Computed values

When NiCoFe10Mn2 (Amm2) is calculated with PBEsol (remark: doubtful), the density of electronic states g(E) within roughly 0.4 eV on either side of the Fermi level is 1.264 states/eV per atom, the spin polarization near EF is 1.51 % and the largest local magnetic moment (spin contribution) is 2.219 μB.